First-principles data

## Ga dangling bond (backed by three N) with added F near the interface of SiO2 on the polar faces of GaN, 0.6 Å from the SiO2/Ga-face GaN(0001) interface (interface 1), on the GaN side
hybrid DFT (HSE06) results
remark: one site in one model; the site was built around H, so may be tight; a lower structure may be missing; an unsure charge correction; not checked against measurements
binding energy (positive if bound) relative to interstitial F 4.9 Å into the GaN (Fermi level at the VBM of GaN): -0.12 eV